Computed values

r²SCAN+rVV10 predicts that RbTl₂In₂ (I4/mmm, no. 139) has a formation enthalpy of -0.16 eV/atom.
r2SCAN meta-GGA gives TcCuAl₂ (P4/mmm, no. 123) a formation enthalpy of -0.42 eV/atom.
r2SCAN meta-GGA gives Li₄MgSi (P3̄m1, no. 164) a formation enthalpy of -0.19 eV/atom.
r2SCAN meta-GGA gives LuAsTe (Pnma) a formation enthalpy of -1.18 eV/atom.